{"compound": "Y2SnSiO7", "space_group": "Cm, monoclinic", "method": "MACE-MPA-0 (machine-learned potential)", "GH [GPa]": 37.15, "Young's modulus (Voigt–Reuss–Hill average) [GPa]": 98.93, "νH": 0.332, "longitudinal wave speed cL in a polycrystal [km s⁻¹]": 5.748, "S-wave velocity of the polycrystalline material [km s⁻¹]": 2.885, "elastic-constant Debye temperature TD [K]": 392.7}